{"formula": "BeAs2", "sg": "C2/c, #15", "case": "(001) plane strained biaxially by +1.6%", "xc": "PBEsol", "remark": "doubtful: the gap is so narrow that the bands may be inverted", "mean electron mass [electron masses]": 0.09}
{"formula": "K3TaSe3Te", "sg": "Cmc21, #36", "xc": "PET-OMat-S (machine-learned potential)", "bulk modulus [GPa]": 13}
{"formula": "UPt4B", "sg": "P6/mmm, #191", "case": "(11-20) plane strained biaxially by +1%", "xc": "r²SCAN", "remark": "doubtful: the cells may be in different spin or electronic states, so their differences needn't come from the stated change", "density of states within about 0.4 eV of the Fermi level [states/eV per atom]": 0.623, "spin polarisation near the Fermi level [%]": 51.79, "largest spin moment on one atom [μB]": 2.517, "energy relative to the unstrained cell [meV/atom]": -12.11}
{"formula": "Pd3Te8", "sg": "R-3, #148", "case": "[0001] axis strained uniaxially by +0.8%", "xc": "PET-OMAD-S (machine-learned potential)", "volume [Å³ per atom]": 24.7}
{"formula": "Ba2SnTe5", "sg": "Cm, #8", "xc": "HSE06", "remark": "doubtful: it includes the strain energy of another functional's geometry", "energy of formation [eV per atom]": -1.04}
{"formula": "AsFCl2", "sg": "Cm, #8", "case": "P = 2 GPa", "xc": "PET-MAD-S 1.6+D3(BJ) (machine-learned potential)", "remark": "doubtful: it relaxed to a cell whose proportions differ from the given one's by over 8%", "volume [Å³ per atom]": 22.5}
{"formula": "In3Al4AsBi6", "sg": "R3m", "xc": "PET-OMat-S+D3(BJ) (machine-learned potential)", "energy of formation [eV per atom]": 0.14}
{"formula": "Sn2C11Si", "sg": "R3m, #160", "xc": "SOGGA", "remark": "doubtful: it includes the strain energy of another functional's geometry", "energy of formation [eV per atom]": 0.54}
{"formula": "Ga2Si2O7", "sg": "C2/m, #12", "xc": "SevenNet-0 (machine-learned potential)", "remark": "without LO-TO splitting", "top optical phonon [cm⁻¹]": 1169}
{"formula": "Cs4MgCdSn2", "sg": "C2/m", "xc": "PBEsol", "bulk modulus [GPa]": 12}
{"formula": "Mg3LaZr2", "sg": "P4/mmm", "xc": "SevenNet-l3i5 (machine-learned potential)", "elastic constant C44 [GPa]": 29.66, "Poisson's ratio (Hill average)": 0.365, "longitudinal speed of sound in a polycrystal [km/s]": 4.149, "transverse speed of sound in a polycrystal [km/s]": 1.915, "elastic Debye temperature [K]": 220.7}
{"formula": "Gd2B3C2", "sg": "Cmmm, #65", "case": "[001] axis strained uniaxially by -0.75%", "xc": "PBEsol+U", "net moment [μB per atom]": 2.05}
{"formula": "Cs2Zn2AsP", "sg": "P-6m2, #187", "xc": "HSE06", "onset of strong absorption (10 per μm) [eV]": 2.019, "reflectance at 589 nm [%]": 28.05, "refractive index at 589 nm": 3.148, "extinction coefficient at 589 nm": 0.543, "refractive index at 193 nm": 1.646, "extinction coefficient at 193 nm": 1.464}
{"formula": "Cr2NbVO8", "sg": "P2/m", "xc": "HSE06", "calculated band gap [eV]": 0.00}
{"formula": "FeSbTe", "sg": "P21/c, #14", "xc": "MS2", "calculated band gap [eV]": 0.46}
{"formula": "LaPtSbO6", "sg": "P-31c, #163", "xc": "LDA", "calculated band gap [eV]": 2.36}